Simulation summary

Q: What does transition-state theory on RPBE//r2SCAN+rVV10 give for the reaction O-Ti(OiPr)3* + H2O → O-Ti(OH)(OiPr)2* + iPrOH (co-reactant's ligand exchange; following O-H* + Ti(OiPr)4 → O-Ti(OiPr)3* + iPrOH; the grafted Ti is bonded to one O and two OH of the surface) on hydroxylated α-Al2O3(0001) with 15.3 bridging OH per nm² (simulation cell of area 1.37 nm²) (remark: r2SCAN+rVV10 missed its lab check on barriers)?
A: The log10(r/s⁻¹) per free site from the gas at 1 Torr and 100 °C is -11.7, the log10(r/s⁻¹) per free site from the gas at 1 Torr and 200 °C is -8.9, the log10(r/s⁻¹) per free site from the gas at 1 Torr and 300 °C is -7.1, the log10(r/s⁻¹) per free site from the gas at 1 Torr and 400 °C is -5.8, the common logarithm of the rate coefficient in s⁻¹ for reaction from the adsorbed state at T = 100 °C is -3.5 and the common logarithm of the rate coefficient in s⁻¹ for reaction from the adsorbed state at T = 200 °C is -0.2.

Task: estimate the r2SCAN result for the bound vacancy–sulfur pair in Ta (P4_2/mnm, No. 136) (ground-state Ta vacancy site, 8 Ta around S, vacancy formation counted, S reference gas-phase S2) (remark: not checked against measurements).
Answer: E_sol (no ZPE) -1.20 eV and zero-point-corrected energy of solution ΔE_sol -1.18 eV

Task: estimate the harmonic transition-state theory on optB88-vdW//rev-vdW-DF2 result for the reaction AlH2(hfac)* → AlH(hfac)* + H* on Al/Cu-terminated θ-CuAl2(101) (hfac: hexafluoroacetylacetonate) (remark: the same calculation in rev-vdW-DF2 missed its lab check on barriers; the barrier may be too low, as DFT didn't follow the whole path).
Answer: log10 of the forward rate coefficient in s⁻¹ at 200 °C 8.2, log10 of the forward rate coefficient in s⁻¹ at 300 °C 9.1, log10 of the forward rate coefficient in s⁻¹ at 400 °C 9.7, base-10 logarithm of the per-site reverse rate constant in s⁻¹ at 300 °C and unit coverages 6.1 and log10 of the reaction probability per incident gas molecule at 300 °C 0.0

Task: estimate the r2SCAN+rVV10 result for the band of the scissor of CH2 bonded to two C (mixed with the bend of CH bonded to two C and Ir; C-C stretch of CH bonded to two C and Ir; 5 modes per cell) at the reacting site after the step O-H* + Ir(EtCp)(cod) → O-Ir(cod)* + EtCpH (cod = 1,5-cyclooctadiene) on OH-terminated α-cristobalite SiO2(101) with 4.9 single Si-OH groups per nm² (simulation cell of 1.6 nm²) (remark: such values missed their lab check in r2SCAN+rVV10; the product may have lower forms).
Answer: harmonic frequency ω of the band's lowest-frequency mode 1452 cm-1, harmonic frequency ω of the band's highest-frequency mode 1504 cm-1, ω_harm for an E-field along the surface normal 1491 cm-1 and harmonic vibrational frequency (E ∥ surface) 1468 cm-1

Q: What does HISS give for O_i near the a-HfO2/a-In3GaZn2O8 interface (within amorphous In3GaZn2O8, 5.4 Å off interface 2, attached to 2 O in charge state q = +2, to 2 In and 1 Zn in charge state q = -2) (remark: one site in one model; its depth differs with its charge; the same calculation in HSE06 missed its lab check)?
A: The Hubbard U of the defect level, U_eff, with q = +1 as the middle charge state is -0.29 eV.

Task: estimate the B3LYP-D4/C-PCM result for the first transition state in the aqueous cleavage of the Ge-Ge bond of Ge(OH)-Ge at a corner of a ten-atom cage cut from germanium and capped with H, as on a (111) face (a cluster model of germanium) by OH⁻ (3 further explicit waters, etchant at 1 mol/L, direct path with no adduct; at this point: Ge-O forms and Ge-Ge breaks) (remark: the vibrations don't confirm a saddle).
Answer: interatomic distance r(Ge-Ge) for the bond to the departing group 3.312 Å, abs(ν_imag) 21 cm-1, interatomic distance r(Ge-O) for the developing bond 1.909 Å and entering group–reaction centre–leaving group angle 178 °

Task: estimate the PBEsol ΔSCF on r2SCAN+rVV10 geometries result for an N atom (bonded to 2 C and Si) of intact adsorbed SiH3(NMe2) on Ru(0001), with a full layer of H in fcc hollows (coverage 0.99 per nm²) (remark: its lab check passed, but had no case like this).
Answer: N 1s binding energy (referenced to the Fermi level, calibrated to one measured line) 398.72 eV

Q: What does r2SCAN give for Hf on Y's site next to a vacancy of Y in cubic Y2O3 (Ia-3) (charge -2, on the Y site with 6 O at 2.28 Å and the Y site with 6 O at 2.25 to 2.33 Å) (remark: such values missed their lab check)?
A: The initial-state O 1s BE shift vs. pristine bulk (one atom, 1.5 Å from defect center) is -0.78 eV, the initial-state O 1s BE shift vs. pristine bulk (one atom, 1.6 Å from defect center) is -0.66 eV, the oxygen 1s initial-state core-level shift (CLS) in binding energy with respect to the pristine crystal, for the one atom with the lower value among 2 inequivalent types 2.9 Å from the center of the defect is -0.34 eV, the O 1s BE(defective) − BE(pristine), initial state only, single atom, higher-valued of 2 kinds of site at 2.9 Å from the defect centre is -0.22 eV, the initial-state O 1s BE shift vs. pristine bulk (one atom, 3.0 Å from defect center) is -1.21 eV and the initial-state O 1s BE shift vs. pristine bulk (one atom, 3.2 Å from defect center) is -0.29 eV.

Q: What does HISS give for a defect pair of an interstitial H atom and Al incorporated on the Si sublattice in β-Si3N4 (P6_3/m, No. 176) (total magnetization (μB): 0 for q = 0, 1 for q = -1, metastable minimum for q = 0) (remark: a lower electronic state was found; one charge is never the lowest (negative U); the carrier changes its orbital on the way; one vibration describes it poorly; such barriers missed their lab check, and real ones can be far lower)?
A: The classical barrier to hole trapping by the defect in charge state -1, from configuration-coordinate curves is 0.00 eV.

Q: What does RPBE at r2SCAN's lattice give for a defect pair of Si incorporated on the Ga sublattice and N incorporated on the P sublattice in GaP (defect charge 0, point group C3v)?
A: The d(N–Si) at the defect (64-atom host supercell, 1 k-point) is 1.841 Å.

Task: estimate the r2SCAN+rVV10 result for the etch step (*Si)2(*SiI)SiI → the surface without it + SiI2(g) (SiI2 leaving, with its neighbour's I) on Si(100)-(2×1) passivated with one I per dimer atom (two per dimer) (cell area 1.18 nm²) (remark: this method missed its lab check on barriers; a ligand bridges two atoms, which the equation doesn't show; for the first to leave a perfect terrace; includes the strain of a crowded layer; the saddle may be that of another motion).
Answer: effective activation energy E_a,eff (largest uphill climb from any state to a later one, desorption included) 5.13 eV

Q: What does dielectric-dependent range-separated hybrid r2SCAN give for H-adatom-decorated Cr_Mo in isolated 1L 2H-MoTe2 (remark: the same atoms are lower as another defect; such values missed their lab check)?
A: The E(+/0) - E_VBM is 0.42 eV, the E_CBM - E(+/0) is 1.49 eV, the defect level ε(+1/0) with respect to the vacuum level is -4.98 eV, the E(0/−) - E_VBM is 1.28 eV, the E_CBM - E(0/−) is 0.63 eV and the defect level ε(0/-1) with respect to the vacuum level is -4.12 eV.

Q: What does PBEsol on rescaled r2SCAN geometries give for an unsupported (0001) film with a thickness of 2.32 nm, made of Ti (P6_3/mmc, No. 194) (10-atomic-layer-thick film) (remark: functionals differ widely on its moments)?
A: The Fermi-level DOS per atom is 1.20 states/(eV atom).

Task: estimate the DD-PBE0 on HSE06 geometries result for vanadium incorporated on the Zr sublattice in monoclinic ZrO2 (P2_1/c, No. 14) (charge -2, spin 3/2, about C1 symmetry, nucleus: Zr with 7 O at 2.03 to 2.28 Å, 3.14 Å from the atom with the most spin) (remark: not checked against measurements).
Answer: ⁹¹Zr quadrupole coupling constant C_Q -24.4 MHz

Q: What does ωB97X-D3(BJ) give for a ligand-transfer intermediate in the gas-phase reaction TiHBr3 + BH3 → TiH2Br2 + BH2Br (on the singlet surface, new bonds made with the old ones still present)?
A: The boron–bromine distance for the bond that the reaction forms is 2.08 Å and the Mayer bond index of the B-Br bond that the reaction creates is 0.81.

Task: estimate the transition-state theory on r2SCAN+rVV10 result for the reaction N2H4 → NH2* + NH2* (dissociative adsorption) on clean Cu(100) (surface supercell of 1.01 nm²) (remark: this method missed its lab check on barriers).
Answer: log10 of the rate coefficient in s⁻¹ for crossing the barrier out of the adsorbed state at 100 °C 3.8, log10 of the rate coefficient in s⁻¹ for crossing the barrier out of the adsorbed state at 200 °C 6.0, log10 of the rate coefficient in s⁻¹ for crossing the barrier out of the adsorbed state at 300 °C 7.4 and log10 of the rate coefficient in s⁻¹ for crossing the barrier out of the adsorbed state at 400 °C 8.4

Q: What does HSE06 give for germanium on the gallium site near the interface of a-Al2O3 on a-InGa3Zn2O8 (within a-InGa3Zn2O8, 0.6 Å beyond interface 1, first shell of 4 O) (remark: one site in one model; one charge is only metastable; this method missed its lab check)?
A: The ε(+1/0) − E_VBM, a-InGa3Zn2O8 is 4.16 eV, the E_CBM(a-InGa3Zn2O8) − ε(+1/0) is -1.30 eV, the ε(+1/0) − E_VBM, a-Al2O3 is 3.91 eV and the E_CBM(a-Al2O3) − ε(+1/0) is 1.53 eV.

Task: estimate the LAK with a full core hole on r2SCAN geometries result for an O atom (of a hydroxyl; neighbours Zn at 2.03 Å (which has 4 O), Zn at 2.07 Å (5 O), In at 2.35 Å (6 O); H at 0.970 Å; 0.97 Å from the defect) at interstitial H (charge +1; as a hydroxyl; nearest metals In at 2.5 Å, Zn at 2.5 Å, Zn at 2.5 Å, Ga at 2.8 Å and Zn at 3.1 Å) in amorphous form of InGaZnO4 (smeared by 1 eV, energy axis anchored to the peak position measured for ZnO) (remark: such values missed their lab check; a learned potential made the glass).
Answer: O K-edge XANES onset energy at σ = 0.25 Mb 533.56 eV, center of gravity of the O K-edge absorption from 528 to 548 eV 538.92 eV, oxygen K-edge absorption peak energy (1st of 2 peaks) 536.1 eV and photon energy of O K-edge absorption peak 2 of 2 540.3 eV

Task: estimate the optB88-vdW//rev-vdW-DF2 result for SiH3SiHSiH3 adsorbed on Si-terminated IrSi(011) (axes b < a < c) precovered with 7.6 Si per nm² (1.57 nm² cell) (remark: the same calculation in rev-vdW-DF2 missed its lab check on clean surfaces).
Answer: E_f (vs. SiH4(g), H2(g)) -1.09 eV

Task: estimate the HSE06 result for a defect pair of Zn incorporated on the Al sublattice and Hf incorporated on the Al sublattice in AlN (charge -1, spin 1/2, about Cs symmetry, nucleus: Al with 4 N at 1.89 to 1.93 Å, 2.99 Å from the atom with the most spin, mean of 2 alike) (remark: the isotropic part lacks core polarization).
Answer: ²⁷Al principal hyperfine constant A_ii (smallest in magnitude) 2.53 MHz, intermediate-magnitude principal value of the ²⁷Al hyperfine tensor 2.57 MHz and largest-magnitude principal value of the ²⁷Al hyperfine tensor 25.9 MHz

Task: estimate the G₀W₀@r2SCAN + r2SCAN relaxation energies result for Re on Hf's site in HfZrO4 (P21) (an ordered alloy) (remark: spin-orbit coupling matters here, and is left out; less sure for a partly filled d or f shell; the host's gap may be too narrow; not converged with the cell's size; not checked against measurements).
Answer: E(3+/2+) - E_VBM 1.57 eV

Task: estimate the LAK on r2SCAN geometries result for silicon (space group Fd-3m) with a substitutional oxygen concentration of 1.5×10²¹ atoms/cm³ (3.12 at.%) (periodic impurities in the neutral charge state, lattice vectors from r2SCAN before doping, defect point group C_2v, SOC off) (remark: not checked against measurements; the host is distorted throughout the cell; other states lie between the host-like edges).
Answer: theoretical bandgap from the top of the filled bands to the bottom of the empty bands in the doped cell, on the sampled k-mesh 0.515 eV

Q: What does r2SCAN give for interstitial Cl in NbB2 (P6/mmm) (most stable site, Cl next to 1 B) (remark: the real crystal is probably full of vacancies, unlike this ideal one)?
A: The net Bader charge of chlorine is -1.00 e and the Cl Bader volume is 12.2 Å^3.

Q: What does HSE06 on r2SCAN geometries give for a Zn atom (bonded to 4 O at 1.97 to 2.11 Å) in amorphous phase of In-Ga-Zn-O with 2:1:3 cation stoichiometry (defect-free quenched configuration #3) (remark: such values missed their lab check; a learned potential made the glass)?
A: The ⁶⁷Zn quadrupolar coupling constant C_Q is 22.3 MHz.